Simulation summary

We ran PET-OMAD-S (machine-learned potential) on a neutral Ti vacancy in WTi2SnS8 in C2/m (36-atom cell, from the pure elements) and found that its formation energy is 5.75 eV. We ran r²SCAN on a neutral vacant As site in Ca$_{5}$As$_{4}$P$_{4}$ in C2/m (26-atom cell, from the pure elements) and found that its formation energy is 2.17 eV.